{"formula": "pristine TiN (100) facet", "case": "surface Ti atom (bonded to 5 N, and to F of the adsorbate; level with the adsorbate-free surface's top heavy atom; Ti-N 2.08 to 2.18 Å, Ti-adsorbate F 2.07 Å; one of 2 alike) beside intact adsorbed WF6, 0.86 nm⁻² coverage", "xc": "PBEsol ΔSCF on r2SCAN+rVV10 geometries", "remark": "its lab check passed, but had no case like this", "Ti 2p3/2 core-level shift with respect to the substrate line [eV]": 0.09}
{"formula": "gaseous titanium tetrabromide (TiBr4)", "case": "Ti atom (bonded to 4 Br), isolated molecule", "xc": "PBEsol ΔSCF on r2SCAN+rVV10 geometries", "remark": "less sure for a transition metal in a compound", "Ti 2p3/2 binding energy shift relative to Ti bonded to 4 Cl in gas-phase TiCl4 [eV]": -0.80}
{"formula": "bare C54-TiSi2(001)", "case": "surface Ti atom (bonded to 8 Si, and to Cl of the adsorbate; level with the adsorbate-free surface's top heavy atom; one of 2 alike) beside intact adsorbed SiHCl3, coverage 0.64 per nm²", "xc": "RPBE ΔSCF on r2SCAN+rVV10 geometries", "remark": "its lab check passed, but had no case like this; the thin slab distorts; the surface is metastable, as it has a lower form; at best metastable, as a reacted form is lower", "Ti 2p3/2 core-level shift with respect to the substrate line [eV]": 0.46}
{"formula": "hydroxylated anatase TiO2(001), with 4.7 terminal OH per nm²", "case": "surface Ti atom (bonded to 5 O, and to O of the adsorbate; 1.6 Å below the adsorbate-free surface's top heavy atom) beside intact adsorbed iPrOH, coverage 0.78 per nm²", "xc": "HSE06 ΔSCF on r2SCAN+rVV10 geometries", "remark": "the real surface's full reconstruction is left out; less sure for a transition metal in a compound", "Ti 2p3/2 core-level shift with respect to the substrate line [eV]": -0.03}
{"formula": "pristine NiAl (110) facet", "case": "Ti atom (bonded to 4 N, and to 2 Ni of the surface) of intact adsorbed Ti(NMe2)4, 1.08 nm⁻² coverage", "xc": "r2SCAN ΔSCF on r2SCAN+rVV10 geometries", "remark": "not checked against measurements; less sure for a transition metal in a compound", "core-level Ti 2p3/2 binding-energy shift (relative to Ti bonded to 4 N in gaseous Ti(NMe2)4, after adding the adsorbate-free surface's work function) [eV]": -0.41, "initial-state part of the Ti 2p3/2 shift (relative to Ti bonded to 4 N in gaseous Ti(NMe2)4, after adding the adsorbate-free surface's work function) [eV]": 2.67, "final-state (screening) part of the Ti 2p3/2 shift (relative to Ti bonded to 4 N in gaseous Ti(NMe2)4, after adding the adsorbate-free surface's work function) [eV]": -3.08}
{"formula": "pristine Ru(0001)", "case": "Ti atom (in C4H12N2Ti; bonded to 2 N, and to 4 Ru of the surface) of the adsorbed product of the step Ti(NMe2)3* → Ti(NMe2)2* + NMe2* (earlier: Ti(NMe2)4 dissociates at its bond to NMe2), 0.99 nm⁻² coverage", "xc": "PBEsol ΔSCF on r2SCAN+rVV10 geometries", "remark": "not checked against measurements; the product may have lower forms; less sure for a transition metal in a compound", "core-level Ti 2p3/2 binding-energy shift (relative to Ti bonded to 4 N in gaseous Ti(NMe2)4, after adding the adsorbate-free surface's work function) [eV]": -0.94}
{"formula": "hydroxylated α-Al2O3 (0001) facet with bridge-bonded OH at a surface concentration of 15.3/nm²", "case": "Ti atom (bonded to 4 Cl, and to 3 O of the surface) of intact adsorbed TiCl4, 0.73 nm⁻² coverage", "xc": "r2SCAN ΔSCF on r2SCAN+rVV10 geometries", "remark": "not checked against measurements; less sure, as electrons probably drifted into a level that the hole pulls down; less sure for a transition metal in a compound", "Ti 2p3/2 binding energy shift relative to Ti bonded to 4 Cl in gas-phase TiCl4 [eV]": -2.88, "core-hole screening part of the Ti 2p3/2 CLS relative to Ti coordinated to 4 Cl in an isolated TiCl4 molecule [eV]": -1.55}
{"formula": "bare Rh(111)", "case": "Ti atom (bonded to 4 F, and to Rh of the surface) of intact adsorbed TiF4, coverage 1.01 per nm²", "xc": "r2SCAN ΔSCF on r2SCAN+rVV10 geometries", "remark": "not checked against measurements; less sure for a transition metal in a compound", "Ti 2p3/2 chemical shift from titanium bonded to 4 F in the free TiF4 molecule, vacuum-referenced by adding the adsorbate-free surface's work function [eV]": -6.21, "Ti 2p3/2 binding-energy shift excluding final-state relaxation, with the pre-adsorption surface work function added (reference: Ti bonded to 4 F in gas-phase TiF4) [eV]": -1.37, "screening contribution ΔE_scr to the Ti 2p3/2 XPS shift from Ti with 4 F nearest neighbours in TiF4 vapour, after adding the surface's pre-adsorption work function [eV]": -4.84}